With HSE06 on r²SCAN geometries, we obtain for an O atom (of a hydroxyl; neighbours Ga at 1.92 Å (which has 4 O), Zn at 2.17 Å (4 O), In at 2.19 Å (6 O); H at 0.989 Å; 0.99 Å from the defect) at interstitial H (charge +1; as a hydroxyl; nearest metals Ga at 2.4 Å, Zn at 2.6 Å, Ga at 2.6 Å, In at 2.7 Å and In at 2.7 Å) in a-InGaZnO₄ (cooling rate 270 K/ps) (remark: such values missed their lab check; a learned potential made the glass) a ¹⁷O C_Q of -4.38 MHz and a quadrupolar asymmetry of 0.61.
With r2SCAN, we obtain for an O atom (bonded to 3 Ga; 3.22 Å from the defect) at an O vacancy holding one H (charge -1; as H on metal; the missing O was bonded to 3 Ga; nearest metals Ga at 1.6 Å, Ga at 1.6 Å, Ga at 2.1 Å, Ga at 3.3 Å and Ga at 3.4 Å) in am-Ga₂O₃ (remark: such values missed their lab check; a learned potential made the glass; metals trap two of the electrons, and in HSE06 such forms are almost never as stable as charge +1) a ¹⁷O C_Q of 5.34 MHz and a quadrupolar asymmetry of 0.26.
Calculations on an O atom (bonded to 4 In at 2.14 to 2.24 Å) in am-In₂O₃ (undefected host, quenched structure no. 1) with HSE06 on r²SCAN geometries (remark: such values missed their lab check; a learned potential made the glass) yield a ¹⁷O C_Q of -1.82 MHz.
With HSE06 on r²SCAN geometries, we obtain for an O atom (bonded to 2 In, 1 Ga and 1 Zn; 3.71 Å from the defect) at interstitial H (charge -1; as H on metal; nearest metals In at 1.9 Å, In at 1.9 Å, In at 2.9 Å, Zn at 3.3 Å and Ga at 3.4 Å) in amorphous In-Ga-Zn oxide (In:Ga:Zn = 2:1:1) (remark: such values missed their lab check; a learned potential made the glass; usually not the lowest form at this charge) a ¹⁷O C_Q of 3.15 MHz.
With LAK on r²SCAN geometries, we obtain for an O atom (bonded to 2 In and 2 Zn at 2.02 to 2.13 Å) in amorphous phase of In-Ga-Zn-O with 5:1:3 cation stoichiometry (undefected host, quenched structure no. 3) (remark: such values missed their lab check; a learned potential made the glass) a ¹⁷O C_Q of -2.32 MHz.
Calculations on an O atom (bonded to 1 In and 2 Zn; to 1 In and 3 Zn without the defect; 3.32 Å from the defect) at an O vacancy (charge +2; the missing O was bonded to 1 In, 1 Ga and 1 Zn; nearest metals Zn at 2.0 Å, Ga at 2.5 Å, In at 2.5 Å, Zn at 3.2 Å and Ga at 3.6 Å) in amorphous phase of In-Ga-Zn-O with 4:2:3 cation stoichiometry with HSE06 on r²SCAN geometries (remark: such values missed their lab check; a learned potential made the glass; the sign means little, as η is near 1) yield a ¹⁷O C_Q of 3.82 MHz.
Calculations on an O atom (bonded to 2 In and 2 Ga; 2.58 Å from the defect) at an O vacancy holding one H (charge +1; as H on metal; the missing O was bonded to 1 In and 3 Ga; nearest metals Ga at 1.8 Å, In at 2.0 Å, Ga at 2.5 Å, Ga at 2.7 Å and Ga at 3.0 Å) in amorphous InGaO_x (In/Ga = 1/1) with r2SCAN (remark: such values missed their lab check; a learned potential made the glass) yield a ¹⁷O C_Q of -2.94 MHz and a quadrupolar asymmetry of 0.27.
Calculations on an O atom (bonded to 2 Ga and 1 Zn; 2.44 Å from the defect) at interstitial H (charge -1; as H on metal; nearest metals Ga at 1.6 Å, Ga at 1.9 Å, Ga at 2.6 Å, Zn at 2.7 Å and Zn at 3.2 Å) in amorphous GaZnO_x (Ga/Zn = 2/1) with r2SCAN (remark: such values missed their lab check; a learned potential made the glass; usually not the lowest form at this charge) yield a ¹⁷O C_Q of 4.88 MHz and a quadrupolar asymmetry of 0.76.
Calculations on an O atom (bonded to 1 In and 3 Zn; 3.38 Å from the defect) at interstitial H (charge -1; as a hydroxyl; nearest metals Zn at 2.2 Å, Zn at 2.4 Å, Zn at 2.4 Å, Ga at 2.6 Å and In at 2.9 Å) in amorphous In-Ga-Zn oxide (In:Ga:Zn = 1:1:4) with LAK on r²SCAN geometries (remark: such values missed their lab check; a learned potential made the glass; it may ionize in a larger cell; metals trap two of the electrons, and in HSE06 such forms are almost never as stable as charge +1; the sign means little, as η is near 1) yield a ¹⁷O C_Q of 2.81 MHz.
Calculations on an O atom (bonded to 1 In, 1 Ga and 1 Zn; 3.50 Å from the defect) at an O vacancy (charge 0; the missing O was bonded to 2 In and 2 Zn; nearest metals In at 2.0 Å, In at 2.2 Å, Zn at 2.6 Å, Zn at 3.1 Å and In at 3.7 Å) in amorphous phase of In-Ga-Zn-O with 2:1:2 cation stoichiometry with r2SCAN (remark: such values missed their lab check; a learned potential made the glass; it may ionize in a larger cell) yield a ¹⁷O C_Q of 4.14 MHz and a quadrupolar asymmetry of 0.35.
With r2SCAN, we obtain for an O atom (bonded to 3 In; 1.69 Å from the defect) at interstitial H (charge +1; as a hydroxyl; nearest metals In at 2.6 Å, In at 2.6 Å, In at 2.8 Å, In at 2.9 Å and In at 3.1 Å) in amorphous In-Ga-Zn oxide (In:Ga:Zn = 3:1:1) (remark: such values missed their lab check; a learned potential made the glass) a ¹⁷O C_Q of 4.05 MHz and a quadrupolar asymmetry of 0.83.
Calculations on an O atom (bonded to 2 In and 2 Zn; 3.28 Å from the defect) at an O vacancy (charge 0; the missing O was bonded to 1 In and 3 Zn; nearest metals Zn at 1.7 Å, Zn at 1.9 Å, In at 2.2 Å, Zn at 2.4 Å and Zn at 3.1 Å) in amorphous InZnO_x (In/Zn = 1/3) with HSE06 on r²SCAN geometries (remark: such values missed their lab check; a learned potential made the glass; it may ionize in a larger cell) yield a ¹⁷O C_Q of 2.41 MHz.